Simulation summary

crystal; symmetry; method; remark; E_mix (ref. PtSe2 and SnSe2, both P-3m1) [meV atom⁻¹]
PtSe6Sn2; R-3; DFT-LDA; doubtful: it includes the strain energy of another functional's geometry; -42.42